| Crystal | System | Theory | Remark | Result |
|---|---|---|---|---|
| Si(111) with one F on each top Si atom | etch step F2(g) → F (on a further Si) + F (on its neighbour Si and a further Si), with the surface's Si-Si parted (the first reaction of F2 near the Si-Si back bond of (*Si)3SiF), 1.15 nm² cell | r2SCAN+rVV10 | this method missed its lab check on barriers; another bond may react more easily | E_a from the adsorbed state 0.20 eV; transition state energy with respect to the separated reactants 0.08 eV; reverse activation energy 5.80 eV; overall activation barrier (maximum energy increase from any state to a subsequent one) 0.20 eV |
| α-cristobalite SiO2(101) with 4.9 Si-H per nm² | etch step (*O)3SiH + HF(g) + NH3(g) → (*O)3SiF + H2(g) + NH3(g) (HF replacing H, with NH3 as the proton's relay), 1.63 nm² cell | rev-vdW-DF2//r2SCAN+rVV10 | r2SCAN+rVV10 missed its lab check on barriers; a higher saddle may lie on the way; the saddle covers only a later part of the step | E_a (from the adsorbed state) 0.65 eV; TS energy relative to isolated reactants -0.25 eV |
| amorphous Si3N4 with 4.3 NH2 and 4.3 NH per nm² | reaction N-H* + Hf(OtBu)4 → N-Hf(OtBu)3* + tBuOH (Hf(OtBu)4 = tetrakis(tert-butoxo)hafnium) at a full inhibitor layer of acetylacetone (enol) (bound by Hacac + NH2* → C5H7O2* + NH3; 3.4 per nm²), 1.16 nm² cell | rev-vdW-DF2//r2SCAN+rVV10 | not checked against measurements; crowded by its periodic images; from a constrained structure, not a true saddle; its edge-sharing tetrahedra may be unusually reactive; one patch of a glass that a learned potential made; other bonds change too; the slab has a lower form | activation barrier relative to the adsorbed state 8.34 eV |
| otherwise H-passivated Si(110) surface | reaction BH3(g) → BH2* + H* (dissociative adsorption; BH2 goes to the Ge atom and H to the Si atom) at two bonded surface atoms (bare Si and bare Ge), 1.25 nm² cell | rev-vdW-DF2//r2SCAN+rVV10 | r2SCAN+rVV10 missed its lab check on barriers | E_a from the adsorbed state 0.09 eV; E_TS relative to separated reactants -1.29 eV; reverse activation energy 0.32 eV |
| bare Mo(110) slab | reaction Ru(C6H6)(chd) → Ru(C6H6)* + chd* (Ru(C6H6)(chd) = (benzene)(1,3-cyclohexadiene)ruthenium), 1.12 nm² cell | optB88-vdW//r2SCAN+rVV10 | r2SCAN+rVV10 missed its lab check on barriers; crowded by its periodic images; from a constrained structure, not a true saddle; the adsorbed molecule has a nearly broken bond | activation barrier relative to the adsorbed state 1.08 eV |
| Ru(0001) + 1.0 Br nm⁻² (terrace) | etch step *RuBr + *Br → RuBr2(g) (the Ru is an adatom, and takes Br from the terrace), 1.01 nm² cell | RPBE//r2SCAN+rVV10 | not checked against measurements; a higher saddle may lie on the way; its electronic state is in doubt | activation energy E_a 0.15 eV |